We ran r2SCAN meta-GGA on Sc3Cu3SeS5 (P31m, trigonal) and found that its enthalpy of formation is -1.48 eV per atom.
When the Au(Mg) defect in double perovskite Ba2MgMoO6 (1 out of 4) is calculated with HSE06 hybrid DFT, the calculated highest occupied to lowest unoccupied eigenvalue gap is 0.000 eV.
We ran optB88-vdW on TiP4 (Cmmm, orthorhombic) and found that its mean density of states in a window of roughly ±0.4 eV centred on EF is 0.433 states/eV per atom.
We ran PET-OMat-S (machine-learned potential) on LaB2C (R-3m, rhombohedral) and found that its average volume per atom is 12.8 A^3/atom.
When the (001) facet of Sr2Ag (C2/m, monoclinic) (film 22.5 angstroms in thickness) is calculated with DFT (PBEsol), the surface energy σ is 0.51 J/m2.
When the (110) facet of Ta3Mo (Imma, orthorhombic) (film 7.9 angstroms in thickness) is calculated with HSE06 hybrid DFT, the mean density of states in a window of roughly ±0.2 eV centred on EF is 0.811 states/eV per atom.
When the V(Hf)⁰ defect (next to 3 C and 3 N) in Hf8C5N3 (R-3m, rhombohedral) (relative to the pure elements, supercell of 32 atoms) is calculated with MS-B86bl (remark: doubtful: it includes the strain energy of another functional's geometry), the E_form is 5.73 eV.
When the (101) facet of VMo2B2 (P4/mbm, tetragonal) (film 6.9 angstroms in thickness) is calculated with r2SCAN meta-GGA, the mean nearest-neighbor separation is 2.086 Å, the vertical distance between the film's topmost and bottommost nuclei is 6.110 Å and the shortest interatomic distance is 1.766 Å.